Computed values

the transition state of the gas-phase ligand exchange TaH3Cp2 + SiH3N(CH3)2 → TaH2(N(CH3)2)Cp2 + SiH4 (singlet pathway) was studied in ωB97X-D3(BJ), where its r_Ta–H (breaking bond) equals 2.33 Å, its MBO(Ta–H) for the breaking bond equals 0.21, its r_Si–N (breaking bond) equals 2.01 Å, its MBO(Si–N) for the breaking bond equals 0.52, its incipient Ta–N bond distance equals 2.37 Å and its MBO of the forming Ta–N bond equals 0.47.